Calculations on W on Hf's site in monoclinic HfO2 [P21/c] (charge -2, spin 1, about C1 symmetry) with PBEsol on HSE06 geometries (remark: this charge is never the stable one) yield a net unpaired spin on all hafnium atoms combined of 0.12 electrons, a net unpaired spin on all oxygen atoms combined of 0.49 electrons and a net unpaired spin on all tungsten atoms combined of 1.39 electrons.